Computed values

compound	space group	case	method	remark	total spin moment per cell [μB]	largest local magnetic moment (spin contribution) [μB]
trigonal ordered Ga<sub>0.5</sub>Al<sub>0.5</sub>N	P3m1	O<sub>N</sub> defect (next to 4 Al), with 25% oxygen	DFT (PBEsol)	doubtful: the moment doesn't fit the electron count, so bands are partly filled on this k-mesh	0.514	0.062